We ran r²SCAN on KEr(SeO4)2 [P-3, no. 147] and found that its formation energy is -1.70 eV/atom.
We ran r²SCAN on YV2Ge2 [I4/mmm, no. 139] and found that its formation energy is -0.62 eV/atom.
We ran r²SCAN on MgAg5Zn6 [Immm, no. 71] and found that its formation energy is -0.04 eV/atom.
When Na2Ca3B5O8(SO4)2(OH)2Cl [C2/c] is calculated with r²SCAN, the formation energy is -2.42 eV/atom.
When BaPd6As4 [P-6m2, no. 187] is calculated with r²SCAN, the formation energy is -0.51 eV/atom.
We ran r²SCAN on Zr2Pd9Ag [P4/mmm, no. 123] and found that its formation energy is -0.61 eV/atom.
When InBiPo [Pnma, no. 62] is calculated with r2SCAN+rVV10, the formation energy is -0.20 eV/atom.
We ran r²SCAN on La2Ga3Ge [P-6m2, no. 187] and found that its formation energy is -0.84 eV/atom.
When Sr4AuN2 [Cmcm] is calculated with r2SCAN+rVV10, the formation energy is -0.67 eV/atom.
We ran r²SCAN on Mg2Ir3PtSn4 [P-4m2, no. 115] and found that its formation energy is -0.20 eV/atom.
When NaCu4F8 [C2/m, no. 12] is calculated with r²SCAN, the formation energy is -1.85 eV/atom.
When PtAg14Au [Amm2, no. 38] is calculated with r²SCAN, the formation energy is -0.02 eV/atom.
When Rb6Au2OF [R-3m, no. 166] is calculated with r2SCAN+rVV10, the formation energy is -1.01 eV/atom.
We ran r²SCAN on Sr2Cu [C2/m, no. 12] and found that its formation energy is 0.00 eV/atom.
We ran r²SCAN on YNi6Al6 [Immm, no. 71] and found that its formation energy is -0.60 eV/atom.
We ran r²SCAN on Cs2Pa3UO12 [R-3m, no. 166] and found that its formation energy is -3.28 eV/atom.